DFT results

the lutetium aluminum oxide LuAl3O6 (R3) was studied in DFT (PBE), where its density equals 5.992 g/cm³, its mean distance to the nearest neighbour equals 1.911 Å, its lattice constant a equals 5.026 Å, its lattice constant c equals 13.37 Å and its mean distance from the Lu site to its 6 nearest neighbours equals 2.223 Å.

Within DFT (r2SCAN), the hafnium titanium molybdenum silicide HfTi2MoSi4 (Pmm2) is found to have a density of 6.442 g/cm³, a mean distance to the nearest neighbour of 2.560 Å, a lattice constant a of 3.550 Å, a lattice constant b of 7.449 Å, a lattice constant c of 4.703 Å and a mean distance from the Mo site to its 10 nearest neighbours of 2.736 Å.

Within DFT (PBEsol), 2H-SiGe is found to have a density of 3.939 g/cm³, a mean distance to the nearest neighbour of 2.394 Å, a lattice constant a of 3.901 Å, a lattice constant c of 6.444 Å and a mean distance from the Si site to its 4 nearest neighbours of 2.398 Å.

NbSi4CGe4 (R3m) was studied in DFT (PBEsol), where its density equals 4.425 g/cm³, its mean distance to the nearest neighbour equals 2.256 Å, its lattice constant a equals 3.764 Å, its lattice constant c equals 46.58 Å and its mean distance from the Nb site to its first shell of neighbours equals 1.979 Å.

Within DFT (PBEsol), the cadmium manganese tin oxide CdMn2SnO6 (P-3m1) is found to have a density of 6.163 g/cm³, a mean distance to the nearest neighbour of 1.951 Å, a lattice constant a of 3.429 Å, a lattice constant c of 11.56 Å and a mean distance from the Sn site to its 8 nearest neighbours of 2.273 Å.

As measured, NiO (Fm-3m) has a density of 6.67 g/cm³ (slightly nickel-deficient). nickel(II) oxide (NiO) (P63/mmc) was studied in DFT (PBEsol), where its density equals 6.200 g/cm³, its mean distance to the nearest neighbour equals 1.961 Å, its lattice constant a equals 3.397 Å, its lattice constant c equals 4.003 Å and its mean distance from the Ni site to its 4 nearest neighbours equals 1.971 Å.

the gold indium chloride AuInCl4 (C2/m) was studied in PBE+D3(BJ), where its density equals 4.887 g/cm³, its mean distance to the nearest neighbour equals 2.564 Å, its lattice constant a equals 11.69 Å, its lattice constant b equals 3.800 Å, its lattice constant c equals 7.031 Å and its β of the conventional cell equals 99.21 °.

PdAg2SiO4 (I-4m2) was studied in DFT (PBEsol), where its density equals 7.367 g/cm³, its mean distance to the nearest neighbour equals 1.963 Å, its lattice constant a equals 4.477 Å, its lattice constant c equals 9.316 Å and its mean distance from the Si site to its 2 nearest neighbours equals 1.619 Å.

ZrSSe (P-3m1) was studied in PBE+D3(BJ), where its density equals 4.859 g/cm³, its mean distance to the nearest neighbour equals 2.621 Å, its lattice constant a equals 3.683 Å, its lattice constant c equals 11.77 Å and its mean distance from the Zr site to its 6 nearest neighbours equals 2.621 Å.

Within DFT (r2SCAN), the titanium tantalum oxide TiTaO4 (I41md) is found to have a density of 7.121 g/cm³, a mean distance to the nearest neighbour of 1.975 Å, a lattice constant a of 6.675 Å, a lattice constant c of 6.131 Å and a mean distance from the Ti site to its 6 nearest neighbours of 2.051 Å.

Within DFT (PBE), Ni2PBr (R3m) is found to have a density of 5.140 g/cm³, a mean distance to the nearest neighbour of 2.207 Å, a lattice constant a of 3.602 Å, a lattice constant c of 19.69 Å and a mean distance from the Ni site to its first shell of neighbours of 2.243 Å.

In the lab, unstrained Co3S4 (linnaeite, spinel type, Fd-3m) shows a density of 4.8772 g/cm³ (298 K, X-ray diffraction). spinel tricobalt tetrasulfide (+0.75% uniaxial deformation along [001]) was studied in DFT (PBEsol), where its density equals 5.280 g/cm³, its mean distance to the nearest neighbour equals 2.131 Å, its shortest distance from Co to its first shell of neighbours equals 2.093 Å, its longest distance from Co to its first shell of neighbours equals 2.230 Å and its mean transverse strain equals -0.260 %.

the lanthanum cobalt antimonide LaCoSb3 (C2/m) was studied in DFT (PBEsol), where its density equals 7.704 g/cm³, its mean distance to the nearest neighbour equals 2.570 Å, its lattice constant a equals 9.978 Å, its lattice constant b equals 5.586 Å, its lattice constant c equals 9.362 Å and its β of the conventional cell equals 111.5 °.

Within DFT (PBEsol), SrTaZn4Sb4 (P2/m) is found to have a density of 7.565 g/cm³, a mean distance to the nearest neighbour of 2.753 Å, a lattice constant a of 6.621 Å, a lattice constant b of 4.879 Å, a lattice constant c of 6.912 Å and a β of the conventional cell of 91.02 °.

ScB5N6 (R32) was studied in PBE+D3(BJ), where its density equals 2.667 g/cm³, its mean distance to the nearest neighbour equals 1.508 Å, its lattice constant a equals 4.624 Å, its lattice constant c equals 18.47 Å and its mean distance from the Sc site to its 3 nearest neighbours equals 1.950 Å.

the gold aluminum sulfide AuAl5S8 (F-43m) was studied in DFT (PBE), where its density equals 3.703 g/cm³, its mean distance to the nearest neighbour equals 2.363 Å, its lattice constant a equals 10.18 Å and its mean distance from the Au site to its 4 nearest neighbours equals 2.415 Å.

Within DFT (PBE), the barium copper telluride Ba2CuTe3 (P-6) is found to have a density of 4.045 g/cm³, a mean distance to the nearest neighbour of 2.822 Å, a lattice constant a of 8.065 Å, a lattice constant c of 5.254 Å and a mean distance from the Te site to its first shell of neighbours of 2.518 Å.

the magnesium lanthanum scandium oxide MgLaScO4 (I4mm) was studied in DFT (r2SCAN), where its density equals 5.265 g/cm³, its mean distance to the nearest neighbour equals 1.982 Å, its lattice constant a equals 3.809 Å, its lattice constant c equals 11.83 Å and its mean distance from the Sc site to its 5 nearest neighbours equals 2.313 Å.

Within DFT (PBEsol), LaLiTe2O8 (I-4) is found to have a density of 5.490 g/cm³, a mean distance to the nearest neighbour of 1.948 Å, a lattice constant a of 5.319 Å, a lattice constant c of 11.31 Å and a mean distance from the Te site to its 4 nearest neighbours of 1.848 Å.

Within DFT (PBE), the strontium zinc tungsten sulfide Sr2ZnWS6 (Fm-3m) is found to have a density of 4.581 g/cm³, a mean distance to the nearest neighbour of 2.589 Å, a lattice constant a of 9.635 Å and a mean distance from the Zn site to its 6 nearest neighbours of 2.441 Å.

Experiment gives Na3P (P63/mmc) a density of 1.74 g/cm³ (hexagonal, calculated density) and a = 4.98, c = 8.797 Å (Na3As type). Within DFT (PBE), Na3As-type sodium phosphide is found to have a density of 1.761 g/cm³, a mean distance to the nearest neighbour of 2.888 Å, a lattice constant a of 4.963 Å, a lattice constant c of 8.834 Å and a mean distance from the P site to its 11 nearest neighbours of 3.077 Å.

the hafnium zirconium selenide Hf3ZrSe8 (Pmm2) was studied in DFT (PBEsol), where its density equals 7.575 g/cm³, its mean distance to the nearest neighbour equals 2.649 Å, its lattice constant a equals 4.565 Å, its lattice constant b equals 9.117 Å, its lattice constant c equals 6.629 Å and its mean distance from the Se site to its 2 nearest neighbours equals 2.653 Å.

Mo3NbS6Se2 (P3m1) was studied in PBE+D3(BJ), where its density equals 5.580 g/cm³, its mean distance to the nearest neighbour equals 2.437 Å, its lattice constant a equals 3.218 Å, its lattice constant c equals 24.25 Å and its mean distance from the Mo site to its 6 nearest neighbours equals 2.447 Å.

Ni2AgSn intermetallic (Fm-3m) was studied in DFT (PBEsol), where its density equals 10.14 g/cm³, its mean distance to the nearest neighbour equals 2.635 Å, its lattice constant a equals 6.086 Å and its mean distance from the Ag site to its 8 nearest neighbours equals 2.635 Å.